Compound, Symmetry, Case, Functional, Remark, Result
perovskite CaTiO3 with 1 La for Ca and 1 Al for Ti in 8 formula units, -, "one quasi-random cell, stress-free, space group P1, pseudocubic axes a ≤ b ≤ c", PBEsol on r2SCAN+rVV10 geometries, not checked against measurements, mean Born effective charge Z*_aa of O -2.99 e; mean Born charge of oxygen in the b direction -3.01 e; mean O Born charge Z* parallel to the c axis -3.00 e
zinc blende indium arsenide, -, "Te(As) center, defects of charge +1 at 1 × 10²⁰ cm⁻³, no scattering by free electrons or holes", PBEsol (partly with r2SCAN force constants) + T-matrix and Boltzmann transport, the same calculation in r2SCAN missed its lab check on dopants that give free carriers; the defect's scattering is probably a little low; the host's gap nearly or wholly closes in this functional, "average phonon-defect relaxation rate 1/τ at 0.5 THz, force-constant change only 0.020 ns⁻¹; average phonon-defect relaxation rate 1/τ at 1 THz, force-constant change only 1.8 ns⁻¹; average phonon-defect relaxation rate 1/τ at 1.5 THz, force-constant change only 16 ns⁻¹; average phonon-defect relaxation rate 1/τ at 2 THz, force-constant change only 6.4 ns⁻¹"
free pair of neutral phosphorus and niobium atoms, -, "stationary Nb atom bombarded by P at the stated lab energy, classical treatment, repulsive wall only, lowest state found", scalar-relativistic r2SCAN, not checked against measurements, elastic stopping cross section at 133 eV 192 eV Å²; elastic stopping cross section at 400 eV 348 eV Å²; elastic stopping cross section at 1333 eV 565 eV Å²; elastic stopping cross section at 4000 eV 812 eV Å²
"indium gallium oxide (amorphous, 1 In per 5 Ga)", -, "O atom (neighbours Ga at 1.83 Å (which has 4 O), Ga at 1.90 Å (4 O), Ga at 2.05 Å (4 O); 2.29 Å from the defect) at an O vacancy holding one H (charge -1; as H on metal; the missing O was bonded to 3 Ga; nearest metals Ga at 1.8 Å, Ga at 1.9 Å, Ga at 2.2 Å, Ga at 3.3 Å and Ga at 3.9 Å)", LAK on r2SCAN geometries, "such values missed their lab check; a learned potential made the glass; metals trap two of the electrons, and in HSE06 such forms are almost never as stable as charge +1", ¹⁷O quadrupolar coupling constant C_Q 5.00 MHz; EFG asymmetry parameter η 0.79
monoclinic hafnia, -, "Cu(i)–Si(Hf) center, ground-state structure at each charge state q", DD-r2SCAN, not checked against measurements, "relaxation volume for q = +2, E_F at the VBM -1.1 Å³; relaxation volume (charge state +2, electron reservoir at the CBM) 1.4 Å³"
elementary step CH2CC* + O* → CHCC* + OH* on Ni(111), -, -, rev-vdW-DF2, not checked against measurements, reaction energy with each species adsorbed separately 0.39 eV
α-PbO2-type TiO2 with 1 Nd and 1 Ta both substituting for Ti per 8 formula units, -, "relaxed to zero stress, lowest-energy configuration sampled, SG P1", r2SCAN+rVV10, not checked against measurements; the α-PbO2-type cell is partly reconstructed; the α-PbO2-type cell's phonons weren't tested, smallest unit cell dimension 4.643 Å; middle value of the three lattice constants 5.018 Å; largest unit cell length 5.466 Å; V_f.u. 31.78 Å³; largest deviation of an atom from its ideal position 0.79 Å
pristine Ru(0001), -, "surface Ru atom (bonded to 9 Ru, and to Cl of the adsorbate; level with the adsorbate-free surface's top heavy atom; one of 4 alike) beside intact adsorbed WCl5, 0.99 nm⁻² coverage", r2SCAN+rVV10, "at best metastable, as a reacted form is lower", smallest bond length d(Ru–Ru) 2.57 Å; upper end of the Ru–Ru bond-length range 2.75 Å; distance from surface Ru to the bonded Cl atom of the adsorbate 2.59 Å
the gas-phase reaction Ru(hfac)2(CO)2 → Ru(hfac)(CO)2 + hfac, -, hfac: hexafluoroacetylacetonato, PBE0-D3(BJ), not checked against measurements, enthalpy of bond dissociation at 298 K 322.2 kJ mol⁻¹; ΔS_rxn at 298 K and 1 bar 240 J/(mol K)
scandium trialuminide, Pm-3m, "scandium on an aluminum site at an antiphase domain boundary lying on (111), R = 1/2[1-10]", PBEsol on rescaled r2SCAN geometries (VASP), not checked against measurements, "E_seg at the site nearest the fault plane, negative for binding -0.242 eV; ΔE_seg (most favorable site near the fault, negative = segregation favored) -1.279 eV"
gas-phase reaction Co(EtCp)2 → Co(cyclo[C(CH2)CHCHCHCH])(EtCp) + CH3, -, -, rev-vdW-DF2//PBE0-D3(BJ), not checked against measurements; a ground state's spin is unsure, ΔH_r(T = 298 K) 213.9 kJ mol⁻¹
polar orthorhombic (Pca21) ZrO2 with Gd on 12.5% of the cation sites and F on 6.25% of the anion sites, -, "zero stress, one Zr28Gd4O60F4 special quasirandom structure (SQS)", r2SCAN+rVV10, -, mass density 6.268 g/cm^3; ω_eff of the polar phonons 294 cm⁻¹
aqueous-phase attack of the HF2⁻ ion that cleaves the Si–N bond of Si(NH2)3-NH2 (a cluster representing silicon nitride), -, "explicit solvation by 3 further H2O, 1 mol dm⁻³ etchant, by an associative mechanism", ωB97M-V/SMD//B3LYP-D4, this method missed its lab check; ωB97M-V's Si-N barriers are far below those from measured etch rates, "free energy of activation ΔG_act (25 °C, max. rise from reactants or any prior minimum) 31.9 kJ mol⁻¹; log10(k_Eyring/s⁻¹) per bond at 25 °C with 1 mol/L etchant 7.2; log10 of the bimolecular Eyring rate constant per bond (L mol⁻¹ s⁻¹, 25 °C, dilute limit) 7.2"
oxygen vacancy near the interface of (0001)-oriented Al0.25Ga0.75N with Al2O3, -, "0.8 Å into the amorphous Al2O3 from interface 1, the Ga face, (0001), of Al0.25Ga0.75N against Al2O3, total charge 0, reaction: the O vacancy + H2 → 2 H on its cations", r²SCAN, one path at one site in one model; an end point may not be fully relaxed; not checked against measurements, initial-state energy relative to the isolated neutral site and gas-phase H2 0.91 eV
CHF2CN → CHF2 + CN (gas phase), -, parent molecule: difluoroacetonitrile, PBE0-D3(BJ)//ωB97X-D3(BJ), not checked against measurements, energy required to break the bond at T = 0 K 4.86 eV
layer of adsorbed CH3 on Si-terminated ZrSi2(021) (lattice parameters c < a < b), -, simulation cell of 0.92 nm² in the surface plane, rev-vdW-DF2, -, work function at a coverage of 1.1 per nm² 4.58 eV; average QTAIM (Bader) charge per adsorbate at 1.1 nm⁻² -0.67 e; work function at a coverage of 2.2 per nm² 4.22 eV; average QTAIM (Bader) charge per adsorbate at 2.2 nm⁻² -0.68 e; work function at a coverage of 3.3 per nm² 3.87 eV; average QTAIM (Bader) charge per adsorbate at 3.3 nm⁻² -0.68 e